## amorphous InGaZnO4 cooled from the melt at 270 K/ps, H atom (neighbours In at 1.73 Å (which has 5 O); nearest O at 2.43 and 2.68 Å) at an O vacancy holding two H (charge 0; as two H on metals; the missing O was bonded to 1 In, 1 Ga and 2 Zn; nearest metals Ga at 1.9 Å, Zn at 2.1 Å, Zn at 3.1 Å, In at 3.3 Å and In at 3.4 Å)
DFT (r2SCAN) results
remark: such values missed their lab check, which had only other elements; a learned potential made the glass; includes a lasting rearrangement of the glass
NQCC C_Q for ²H: 0.062 MHz
EFG asymmetry parameter η: 0.06